According to r²SCAN+rVV10, P21/c monoclinic ZrO2 with cation-site La (6.25%) and anion-site H (3.12%) (stress-free, one quasi-random Zr30La2O62H2 cell) has a Bader charge of La (average) of 2.12 e, a Bader charge of Zr (average) of 2.67 e, a Bader charge of O (average) of -1.34 e and a Bader charge of H (average) of -0.62 e.
At the transition-state theory on r²SCAN+rVV10 level, one CO2 molecule in amorphous Si4O5N2 (at one cell's bottleneck, in a ring of 6 Si, 1 N and 5 O atoms, centred 1.97 Å from the nearest atom of the undisturbed glass, closest contact C to O 2.43 Å) (remark: not checked against measurements; a learned potential made the glass; for the intact gas, which may also react with the glass; uncertain by an order of magnitude or more; a real film may be far more permeable) shows a log₁₀ gas permeability in mol·m/(m²·s·Pa), that cell, dilute limit, 25 °C of -40.2, a log₁₀ gas permeability in mol·m/(m²·s·Pa), that cell, dilute limit, 200 °C of -31.2, a log₁₀ gas permeability in mol·m/(m²·s·Pa), that cell, dilute limit, 400 °C of -26.5 and a log₁₀ gas permeability in mol·m/(m²·s·Pa), that cell, dilute limit, 900 °C of -21.7.
At the r2SCAN level, wurtzite-structure AlN with 50% of its cation sites occupied by Sc ((0001) film at +1% biaxial strain, one quasi-random Al24Sc24N48 cell) (remark: the same calculation in r2SCAN+rVV10 missed its lab check) shows an electromechanical coupling factor kt² of 45.5 %.
At the r2SCAN level, N on O's site in β-Ga2O3 [C2/m] (charge -1, on the O site with 4 Ga at 1.87 to 2.07 Å) (remark: such values missed their lab check, which had only other elements) shows a Ga 2p binding energy shift relative to defect-free bulk in the initial-state approximation (single atom 1.8 Å from the defect centre) of -0.75 eV, a Ga 2p binding energy shift relative to defect-free bulk in the initial-state approximation (single atom 1.9 Å from the defect centre) of -0.66 eV and an initial-state chemical shift of the Ga 2p binding energy with respect to the defect-free host, averaged over 2 atoms located 2.0 Å from the center of the defect of -0.71 eV.
According to rev-vdW-DF2//r²SCAN+rVV10, the reaction C2H5S* → C2H5* + S* at a full inhibitor layer of diethyl sulfide (bound by Et2S → C2H5S* + C2H5*; 2.6 per nm²) on bare Mo(110) slab (1.54 nm² cell) (remark: r2SCAN+rVV10 missed its lab check on layers' densities and losses; other bonds change too; the reference surface relaxed to a lower form) has an energy barrier of 0.49 eV.
At the RPBE on rescaled r²SCAN geometries level, a suspended (100)-oriented film, 0.77 nm in thickness, of cubic iridium [Fm-3m] (4 atomic layers, with 6.7 Cl atoms/nm² adsorbed in an ordered layer on the top face) (remark: this method missed its lab check on elements' work functions) shows a WF (avg. of top and bottom faces) of 5.32 eV.
According to r2SCAN, an O atom (bonded to 1 Al at 1.84 Å and 2 Hf at 2.01 to 2.15 Å; bonded to the added Al; 4.4 Å into the amorphous HfO2 from the electrode's outer plane) at Al on N's site (2.6 Å into the amorphous HfO2 from the electrode's outer plane) in a stack of amorphous HfO2 between TiN(001) electrodes (remark: one small model of the interface; the stack has a lower, rebuilt form; includes a wider rearrangement of the stack; atoms move off their sites) has a Bader partial charge q of oxygen (ground state) of -1.46 e and a number of extra electrons on the core-ionised atom in bands within approximately 1 eV of the Fermi level of 0.00.
At the harmonic transition-state theory on optB88-vdW//rev-vdW-DF2 level, the elementary step MoNI3* → MoNI2* + I* on β-Mo2N(001) (Mo/N termination) (remark: the same calculation in rev-vdW-DF2 missed its lab check on barriers; the program warned about an electronic state) shows a log₁₀ of the forward rate constant k_f (s⁻¹) at 200 °C of 11.9, a log₁₀ of the forward rate constant k_f (s⁻¹) at 300 °C of 12.0, a log₁₀ of the forward rate constant k_f (s⁻¹) at 400 °C of 12.0 and a 300 °C reverse rate constant per site at unit coverages, log10(k/s⁻¹) of 8.2.
According to rev-vdW-DF2, the coincidence interface of NiAl(110) with two sheets of graphene (matched at 9:20 surface cells, rotated by 30°, graphene strained by 0.8% and -1.2%) (remark: not checked against measurements; an idealized interface) has a work of cleavage in NiAl, interfacial layer retained at the interface of 3.55 J/m2.
According to r²SCAN-D4//ωB97X-D3(BJ), electron-impact dissociative attachment of SiHFI2 gas forming SiFI2 and H⁻ (remark: not checked against measurements) has a 0 K thermochemical threshold energy of 2.83 eV.
According to HSE06 ΔSCF on r²SCAN geometries, F_N in gallium mononitride (charge +2, atom: Ga with 3 N at 1.88 to 1.89 Å and 1 F at 2.20 Å, 2.2 Å from the defect) (remark: such values missed their lab check, which had only other elements) has a binding-energy shift of the Ga 2p photoemission peak from its position in the defect-free material of 1.64 eV.
According to RPBE ΔSCF on r²SCAN+rVV10 geometries, an N atom (bonded to 2 C and Si, and to Ru of the surface) of intact adsorbed SiMe3(NEt2) on Ru(0001) (clean surface) (coverage 0.99 per nm²) (remark: its lab check passed, but had no case like this) has a N 1s core-electron binding energy (CEBE) from E_F on a scale anchored to one measured line of 399.06 eV.